## silver cobalt oxide (AgCoO2) in R-3m, no. 166, (11-20)-oriented surface, 8.5 Å slab
DFT-PBEsol results
surface energy per unit area: 1.53 J/m^2